## α-cristobalite SiO2(101) at a hydroxyl coverage of 4.9 nm⁻² (one OH per silanol Si), reaction O-SiH2(NEt2)* + H2 → O-SiH3* + HNEt2 (co-reactant's ligand exchange; following O-H* + SiH2(NEt2)2 → O-SiH2(NEt2)* + HNEt2; the grafted Si is bonded to one O of the surface), 1.63 nm² supercell
transition-state theory on HSE06-D3(BJ)//r2SCAN+rVV10 results
remark: r2SCAN+rVV10 missed its lab check on barriers; a lower path may exist
decadic logarithm of the rate of passage over the barrier (s⁻¹ per empty site) starting from gas at 1 Torr and 100 °C: -20.2
decadic logarithm of the rate of passage over the barrier (s⁻¹ per empty site) starting from gas at 1 Torr and 200 °C: -15.1
decadic logarithm of the rate of passage over the barrier (s⁻¹ per empty site) starting from gas at 1 Torr and 300 °C: -11.8
decadic logarithm of the rate of passage over the barrier (s⁻¹ per empty site) starting from gas at 1 Torr and 400 °C: -9.5